| crystal | symmetry | case | functional | remark | result |
|---|---|---|---|---|---|
| (112̄0) trigonal BaMgAsH surface | No. 156 | 9.0 Å thick film | DFT (PBEsol) | - | surface energy 0.8 J/m² |
| (110) orthorhombic TlPS₃ surface | No. 71 | 15.4 Å thick film | DFT (PBEsol) | - | surface energy 0.1 J/m² |
| AlAsSiS | - | Ga substituting for Al in a sheet, 1 in 12 | GAM | doubtful: it includes the strain energy of another functional's geometry | substitution energy -0.6 eV |
| orthorhombic Sr₂BN₂F | No. 62 | lutetium substitutional on strontium (Lu_Sr) (9-fold site), substituted fraction x = 1/16 | r2SCAN meta-GGA | - | lattice constant a 9.687 Å; lattice constant b 3.908 Å; lattice constant c 10.30 Å; mean distance from the doped site to its 9 nearest neighbours 2.502 Å; change in volume per atom -0.755 % |
| monoclinic TaNi₂S₃ | No. 11 | two-dimensional crystal, 1-layer slab | MS-PBEl | - | density of states within about 0.2 eV of the Fermi level 0.724 states/eV per atom |
| triclinic Ag₁₇Cu₃ | No. 1 | - | r2SCAN+rVV10 | doubtful | density of states within about 0.4 eV of the Fermi level 0.235 states/eV per atom |
| tetragonal Mn₂Ga₅ | No. 127 | chromium substitutional on manganese (Cr_Mn), substituted fraction x = 1/12 | DFT (PBEsol) | - | density of states within about 0.4 eV of the Fermi level 0.446 states/eV per atom; spin polarisation near the Fermi level -15.24 %; net spin moment of the cell 24.46 μB; largest spin moment on one atom 2.281 μB |
| monoclinic Sc₂ZrS | No. 12 | - | r2SCAN+D3(BJ) | - | density of states within about 0.4 eV of the Fermi level 0.917 states/eV per atom |